DFT results

DD-PBE0 on HSE06 geometries gives the complex formed by a missing aluminum atom and beryllium replacing aluminum in wurtzite aluminium nitride (charge -1, spin 3/2, about Cs symmetry, nucleus: Al with 4 N at 1.87 to 1.89 Å, 5.02 Å from the atom with the most spin) (remark: a state with opposed spins is lower; the ground state is unsure; the isotropic part lacks core polarization) an isotropic component of the aluminum-27 hyperfine interaction of -8.12 MHz and a ²⁷Al anisotropic hyperfine constant b (A∥ = a + 2b) of 0.43 MHz.